With r²SCAN, we obtain for Nb3N4 (C2/c) (no spin) a ΔH_f of -1.20 eV atom⁻¹.
Calculations on Sr₂Zn₄Mn₂As₂Te₅ (I4̄m2) with r2SCAN+rVV10 yield a ΔH_f of -0.81 eV atom⁻¹.
Calculations on Te₄SO₄ (P1̄) (spin-paired calculation) with r2SCAN+rVV10 yield a ΔH_f of -0.72 eV atom⁻¹.
Calculations on Ca₃Fe₃As₅P (P1̄) with r²SCAN yield a ΔH_f of -0.76 eV atom⁻¹.
Calculations on Y₂NbS₅ (Pnma) with r2SCAN+rVV10 yield a ΔH_f of -1.92 eV atom⁻¹.
With r²SCAN, we obtain for CsFeSiO4 (P63) a ΔH_f of -2.38 eV atom⁻¹.
With r²SCAN, we obtain for HfNi2N (P4/nmm) a ΔH_f of -0.51 eV atom⁻¹.
Calculations on LaYMgO₄ (P4₁22) with r²SCAN yield a ΔH_f of -3.27 eV atom⁻¹.
With r²SCAN, we obtain for BaSrYTaO₆ (Pc) a ΔH_f of -3.46 eV atom⁻¹.
With r²SCAN, we obtain for YMgIr (Pnma) a ΔH_f of -0.72 eV atom⁻¹.
Calculations on Sc₂VTe₅ (C2/m) with r2SCAN+rVV10 yield a ΔH_f of -1.00 eV atom⁻¹.
Calculations on BeSnBi2 (I-42d) with r2SCAN+rVV10 yield a ΔH_f of 0.17 eV atom⁻¹.